## AgAlP2S6 (No. 163)
HSE06+D3 results
net magnetic moment: 0.00 μB/atom

## MoB (I41/amd)
DFT (r2SCAN) results
net magnetic moment: 0.00 μB/atom

## Fe4Ni6Pt3 (No. 217)
DFT (r2SCAN) results
net magnetic moment: 1.37 μB/atom

## palladium(II) chloride (No. 14)
DFT (r2SCAN) results
net magnetic moment: 0.00 μB/atom

## Sc5Si6 (No. 65)
DFT (r2SCAN) results
net magnetic moment: 0.00 μB/atom

## lithium metagermanate (No. 12)
DFT (r2SCAN) results
net magnetic moment: 0.00 μB/atom

## InBi3 (No. 221)
r2SCAN+rVV10 results
net magnetic moment: 0.00 μB/atom

## LuSbTe3 (No. 166)
r2SCAN+rVV10 results
net magnetic moment: 0.00 μB/atom

## Zr3GeN2 (No. 194)
DFT (r2SCAN) results
net magnetic moment: 0.00 μB/atom

## Ca3Fe7Si6O24 (No. 5)
r2SCAN+U results
net magnetic moment: 0.12 μB/atom

## LiSr6CoTa4O18 (No. 147)
r2SCAN+rVV10 results
net magnetic moment: 0.00 μB/atom

## LiCu5Ta2Te8 (No. 115)
r2SCANh results
net magnetic moment: 0.00 μB/atom

## Ca2BiVO6 (No. 36)
DFT (r2SCAN) results
net magnetic moment: 0.00 μB/atom

## NaSnSb (No. 186)
hybrid DFT (HSE06) results
net magnetic moment: 0.00 μB/atom

## TiTaO4 (Cmmm)
r2SCAN+rVV10 results
net magnetic moment: 0.15 μB/atom

## CaRu4B4 (P42/n)
DFT-PBEsol results
net magnetic moment: 0.00 μB/atom